DFT results

Task: estimate the r²SCAN+rVV10 result for PdCl₄ (space group No. 65).
Answer: magnetic moment per atom 0.0 μ_B/atom

Q: What does DFT-r2SCAN give for perovskite-type YRh₃B (space group No. 221) (remark: the magnetic order is undecided)?
A: The magnetic moment per atom is 0.1 μ_B/atom.

Task: estimate the DFT-HSE06 result for SrPbHf₂O₆ (space group No. 44).
Answer: magnetic moment per atom 0.0 μ_B/atom

Q: What does DFT-HSE06 give for NaAgO₂ (space group No. 12)?
A: The magnetic moment per atom is 0.0 μ_B/atom.